DFT results

Calculations on CHCHC on the θ-CuAl2(101) surface terminated by Al and Cu with optB88-vdW//rev-vdW-DF2 (remark: the same calculation in rev-vdW-DF2 missed its lab check) yield an energy of formation from CH4(g) and H2(g) of 3.99 eV.
Calculations on the Ir(CH2CHCH2)(CO)2/Ir(100) adsorption system with optB88-vdW//rev-vdW-DF2 (remark: the same calculation in rev-vdW-DF2 missed its lab check) yield an E_form using solid Ir and CH4, H2O and H2 gases as references of 3.53 eV.